Task: estimate the DFT (r2SCAN) result for GaAs (F-43m) with Be replacing 1.56% of the Ga atoms (3.4×10²⁰ cm⁻³) (periodic array of neutral dopants, at the undoped r2SCAN lattice, site symmetry -43m) (remark: not checked against measurements).
Answer: mean radius R1 of the first coordination shell of Be 2.294 angstrom, deviation of the beryllium position from the ideal site 0.00 angstrom and mean undoped-host bond length at the substitution site 2.454 angstrom

Q: What does DFT (r2SCAN) give for GaN:Be (P63mc, [Be] = 2.7×10²¹ cm⁻³, 6.25% of Ga sites) (periodic array of neutral dopants, at the undoped r2SCAN lattice, site symmetry 3m) (remark: not checked against measurements)?
A: The mean radius R1 of the first coordination shell of Be is 1.845 angstrom, the shortest bond length around Be is 1.800 angstrom, the longest Be nearest-neighbor bond length is 1.860 angstrom, the deviation of the beryllium position from the ideal site is 0.04 angstrom and the mean undoped-host bond length at the substitution site is 1.948 angstrom.

Task: estimate the DFT (r2SCAN) result for InAs (F-43m) with Be replacing 3.12% of the In atoms (5.6×10²⁰ cm⁻³) (periodic array of neutral dopants, at the undoped r2SCAN+rVV10 lattice, site symmetry -43m) (remark: not checked against measurements).
Answer: mean radius R1 of the first coordination shell of Be 2.333 angstrom, deviation of the beryllium position from the ideal site 0.00 angstrom and mean undoped-host bond length at the substitution site 2.634 angstrom